When a Zn atom (bonded to 4 O; 3.95 Å from the defect) at an O vacancy with one H 3.9 Å away (charge -1; as H on metal; the missing O was bonded to 1 In and 3 Zn; the metals nearest to the vacant site are In at 1.7 Å, Zn at 1.8 Å, In at 2.4 Å, In at 2.5 Å and Zn at 3.2 Å) in amorphous oxide of In and Zn in the atomic ratio 1:2 is calculated with LAK on r²SCAN geometries (remark: such values missed their lab check; a learned potential made the glass; it may ionize in a larger cell; metals trap two of the electrons, and in HSE06 such forms are almost never as stable as charge +1; includes a lasting rearrangement of the glass), the ⁶⁷Zn quadrupole coupling constant (C_Q) is 17.0 MHz.